First-principles data

crystal  system  functional  remark  trap energy ET − EV for the +2/0 transition, with respect to the a-In2O3 valence band [eV]
interstitial O near the a-HfO2/a-In2O3 interface  1.7 Å into the amorphous HfO2 from interface 2, bonded to 2 In + 1 O at charge +2, bonded to 2 Hf + 1 In at charge -2  HISS  one site in one model; not converged with the cell's size; its depth differs with its charge; the same calculation in HSE06 missed its lab check  2.10